(11-20) Li2MgSnGe2 surface in R3m, 9.0 Å thick film | GGA-PBE | calculated E_gap 0.00 eV
AlBP2 in P3m1 | HSE06@PBE | calculated E_gap 1.19 eV
Li2HCl in R-3m, (11-20) surface, 15.0 Å film | HSE06@PBE | calculated E_gap 4.73 eV
(0001) β-trisilicon tetranitride surface, 5.8 Å thick film | PBE0@PBE | calculated E_gap 4.47 eV [expt.: bulk Si3N4 (amorphous): band gap = 5.0 eV (stoichiometric)]